Computed values

formula	space group	functional	lowest zone-centre optic mode frequency (negative when imaginary) [1/cm]	Δn (n$_e$ − n$_o$)
LiNbPtZn	F-43m	DFT (PBEsol)	178.4	0.000